Calculated properties

surface step Rh(CH2CHCH2)(CO)2(ads) → Rh(CH2CHCH2)(CO)(ads) + CO(ads) on Al/Rh-terminated RhAl(110) with a preadsorbed CH2CHCH2 coverage of 2.0 nm⁻², cell cross-section 1.01 nm^2 | r2SCAN+rVV10//rev-vdW-DF2 (remark: the same calculation in rev-vdW-DF2 missed its lab check on clean surfaces' barriers) | activation barrier from the adsorbed reactant: 0.32 eV | energy of the transition state relative to the gas-phase reactant: -2.91 eV | energy of the transition state less that on the clean surface, both relative to the gas: 0.14 eV
SiCl3I on a NiSi(010) surface terminated by both Ni and Si atoms (indexed with b < a < c) | detailed balance with unit sticking on r2SCAN+rVV10//rev-vdW-DF2 (remark: the same calculation in rev-vdW-DF2 missed its lab check on binding energies) | log10 of the desorption rate constant in s⁻¹ (200 °C): 10.0 | log10 of the desorption rate constant in s⁻¹ (300 °C): 11.1 | log10 of the desorption rate constant in s⁻¹ (400 °C): 11.8
GaN, point defect Pt_Ga, charge +2, spin 1/2, about Cs symmetry, nucleus: Ga with 4 N at 1.92 to 2.01 Å, 3.28 Å from the atom with the most spin, mean of 2 alike | r2SCAN on HSE06 geometries | quadrupole coupling eQVzz/h of ⁶⁹Ga: 23.1 MHz | net spin on the atom (in its Voronoi cell): 0.006 electrons
a-InZnO (In:Zn = 5:1), O atom (neighbours In at 2.10 Å (which has 5 O), In at 2.14 Å (5 O), In at 2.19 Å (5 O); 3.18 Å from the defect) at an O vacancy (charge +2; the missing O was bonded to 3 In; nearest metals In at 2.3 Å, In at 2.5 Å, In at 3.2 Å, In at 3.6 Å and In at 3.7 Å) | r2SCAN with half a core hole (remark: such values missed their lab check; a learned potential made the glass; includes a lasting rearrangement of the glass) | shift of the onset of the O K-edge absorption (relative to the same atom without the defect): -0.63 eV | shift of the centroid of the O K-edge absorption (relative to the same atom without the defect): 0.38 eV
amorphous Ga-Zn oxide (Ga:Zn = 1:2), O atom (neighbours Zn at 1.86 Å (which has 3 O), Ga at 1.87 Å (4 O), Ga at 1.97 Å (4 O); 2.21 Å from the defect) at an O vacancy (charge +2; the missing O was bonded to 1 Ga and 3 Zn; nearest metals Ga at 2.1 Å, Zn at 2.2 Å, Zn at 2.4 Å, Zn at 3.1 Å and Zn at 3.1 Å), 1 eV broadening, energy scale calibrated to ZnO's measured peak | r2SCAN with a full core hole (remark: not checked against measurements; a learned potential made the glass) | peak cross-section of the O K-edge absorption (1st of 3 peaks): 1.22 Mb | peak cross-section of the O K-edge absorption (2nd of 3 peaks): 1.01 Mb | peak cross-section of the O K-edge absorption (3rd of 3 peaks): 0.47 Mb
Ti2N [P4_2/mnm], Ir solute, chemical potentials bounded by the elemental phases or spontaneous vacancy formation, competing compounds not considered | RPBE on r2SCAN geometries (remark: the same calculation in r2SCAN missed its lab check) | equilibrium activation energy of diffusion by Ti vacancies, from its most stable site (Ti-rich): 5.10 eV | equilibrium activation energy of diffusion by Ti vacancies, from its most stable site (N-rich): 3.32 eV
SiCl4* → SiCl3* + Cl* on Ru/Si-terminated CsCl-type RuSi(110) with 12.3 F/nm² preadsorbed, cell cross-section 0.97 nm^2 | r2SCAN+rVV10//rev-vdW-DF2 (remark: the same calculation in rev-vdW-DF2 missed its lab check on clean surfaces' barriers; the layer has a lower arrangement that the search missed; the surface itself rearranges; counts from the reactant's rearranged layer; the top may be too high, as its layer is in a higher form than the reactant's; may include a further rebuilding of the surface; only an estimate, as no saddle converged; DFT didn't follow the whole path) | energy of the transition state relative to the gas-phase reactant: 2.60 eV
TiB2 [P6/mmm], rhodium diffusion by exchange with a vacancy, occupying the Ti lattice site, associated with a missing Ti atom | r2SCAN | Bader charge of Rh (at the transition state): -0.09 e | magnetic moment of Rh (at the transition state): 0 μB | relaxation volume (at the transition state): 5.1 Å³ | shortest Rh-B distance (at the transition state): 2.25 Å | shortest Rh-Ti distance (at the transition state): 2.61 Å
bilayer of GaSe-type In2SeTe (Se-In-In-Te from the bottom) in AbbA AccA stacking, site letters run upward through the stack, cations lowercase and anions uppercase | optB86b-vdW (remark: not checked against measurements; sensitive to the choice of valence shells) | energy relative to AbbA BaaB stacking: 96.36 meV per unit cell | interlayer spacing between the facing atomic planes: 3.926 Å
TiN [Fm-3m], cleavage along a (100) plane doped with Pt at Ti sites, Pt at 2.79 atoms per nm² = 1 per 4 primitive cells of the plane, no net charge, cut between atomic planes spaced 2.12 Å, Ti+N on both sides, relaxed cleaved surface carrying Pt | r2SCAN | work function (of the face with Pt): 3.65 eV
(0001)-oriented wurtzite-type Al0.86B0.14N between Ti(0001) electrodes at zero bias, 8-cation-layer film, minority cations ordered in zigzag chains, hcp-Ti electrodes strained to the film lattice, monodomain | r2SCAN+rVV10 (remark: not checked against measurements) | lower principal strain of the electrode to fit the film (positive if tensile): 3.5 % | higher principal strain of the electrode to fit the film (positive if tensile): 3.8 %
ZnTe, point defect Li_i | r2SCAN+rVV10 | Bader charge of the Li atom (defect charge +1): 0.89 e
interstitial H near the interfaces of HfO2 on an interfacial SiO2 layer on Si(001), in amorphous SiO2, 1.3 Å from interface 1 (SiO2 on the top Si(001) surface), bonded to 1 Si for q = +1 and 1 Si for q = -1 | HSE06 (remark: one site in one model; a metastable level; its rebonding leaves an atom further out short of a bond; this method missed its lab check; includes rebonding) | vertical level above valence band of Si (charge 0 to -1): 1.26 eV | relaxation energy after the vertical transition (charge 0 to -1): 1.16 eV | mass-weighted displacement ΔQ between the charge states (0/-1): 18.7 amu^½ Å
ZnInGaO4 [R3m], S on O's site, ordered model, (1 Ga + 3 Zn)-coordinated O site, neutral, 1e20 defects/cm³ | r2SCAN + T-matrix and Boltzmann transport (remark: this method missed its lab check; the real, disordered material conducts heat much less well) | mean phonon-defect scattering rate (0.5 THz): 0.0040 ns⁻¹ | mean phonon-defect scattering rate (1.5 THz): 0.93 ns⁻¹
reaction C2H5* → CH3CH* + H* on Al-terminated D023-ZrAl3(110) | optB88-vdW//rev-vdW-DF2 (remark: the same calculation in rev-vdW-DF2 missed its lab check) | activation barrier from the adsorbed reactant: 1.31 eV
vacancy-compensated Er-doped Pca2₁ HfO2, Er on 6.25% of cation sites and vacancies on 1.56% of O sites, lattice-matched to the polar phase's (111) plane under -2% biaxial strain, own minimum-energy orientation, cation disorder from a single Hf30Er2O63 SQS | PBEsol (remark: not checked against measurements) | energy relative to the polar Pca21 film: -0.7 meV per formula unit
Si, (F_i + Ge_Si) complex, total magnetic moment 1 μB for q = 0 and 0 μB for q = -1, metastable configuration at q = -1 | HISS (remark: one charge is never the lowest (negative U); it has rearranged away from the named sites; the pair isn't bound at some charges; one charge would lose its carrier to a band; such values missed their lab check) | emission width at 0 K (hole capture at charge -1): 0.15 eV
monoclinic HfO2, (Vac_O + Si_Hf) complex, 3-fold Hf-coordinated O site, mean distance 2.08 Å, total magnetic moment 0 μB for q = -2 and 1 μB for q = -3, metastable configuration for q = -2 | DD-r2SCAN (remark: it has rearranged away from the named sites; a lower electronic state was found; one charge is never the lowest (negative U); from an extrapolated curve; such barriers missed their lab check, and real ones can be far lower) | classical capture barrier from the configuration-coordinate curves (electron capture at charge -2): 0.07 eV | Marcus capture barrier (electron capture at charge -2): 0.01 eV
a-InGaZnO (In:Ga:Zn = 5:1:6), Zn atom (bonded to 5 O; 3.87 Å from the defect) at interstitial H (charge +1; as a hydroxyl; nearest metals Zn at 2.2 Å, In at 2.5 Å, Zn at 2.5 Å, In at 2.5 Å and In at 2.6 Å) | r2SCAN (remark: not checked against measurements; a learned potential made the glass; without the cell's charged background, about 0.2 eV higher per unit of positive charge; with the core hole its sign may differ) | initial-state Zn 1s binding-energy shift (relative to its element's mean in the defect-free film): 0.22 eV | initial-state Zn 1s binding-energy shift (relative to the same atom without the defect): 0.09 eV
WOF(ads) → WF(ads) + O(ads) on tetragonal WSi2(112) (Si termination, O precoverage 9.6 nm⁻²), cell cross-section 1.24 nm^2 | rev-vdW-DF2 (remark: the layer has a lower arrangement that the search missed; the barrier may be too high, as the path starts above the reactants' lowest state; the saddle has no imaginary mode on a rigid slab; the surface itself rearranges; the layer rearranges into a higher form than its reference, and a lower one may exist; the search may have missed a lower arrangement of the layer; may include a further rebuilding of the surface; the barrier may be too low, as DFT didn't follow the whole path) | W-O distance in the transition state (breaking bond): 2.12 Å | net Bader charge on the adsorbate in the transition state: -0.91 e | zero-point correction to the forward barrier: -0.02 eV
SiCl-covered Rh(100), cell cross-section 1.16 nm^2 | RPBE//rev-vdW-DF2 (remark: a forced packing, past saturation) | mean formation energy per adsorbate (12.0 per nm², against SiH4(g), HCl(g) and H2(g)): -1.50 eV | mean formation energy per adsorbate (13.8 per nm², against SiH4(g), HCl(g) and H2(g)): -0.74 eV
zinc-blende ZnS(110), with one H2S for each top Zn, a third of them split into SH and H, reaction S-H* + SiMe3(NMe2) → S-SiMe3* + HNMe2 (first ligand exchange), 1.22 nm² cell | RPBE//r2SCAN+rVV10 (remark: r2SCAN+rVV10 missed its lab check on barriers; a barrierless path may exist; a higher saddle may lie on the way; a lower path may exist; the reference surface relaxed to a lower form; the saddle covers only a later part of the step; the saddle covers only part of the step) | reverse barrier (from the adsorbed products): 1.14 eV
single adatom of W on Ta(110) with one quarter of its top-layer sites taken by Ge | r2SCAN+rVV10 (remark: not checked against measurements; the adatom is metastable, as it's lower once it enters or rearranges the surface; it may sink or react before it hops; a lower route may have been missed; probably depends on the cell's size; the clean slab's structure differs between functionals; the added element's arrangement is assumed) | hopping diffusion barrier in the easiest direction: 1.725 eV
Au [Fm-3m], phosphorus replacing gold at the intrinsic stacking fault on the (111) plane | r2SCAN (VASP) (remark: this method missed its lab check; a lower structure may be missing) | change in the fault energy per 1% of sites (estimated for a dilute random solution): -5.1 mJ/m²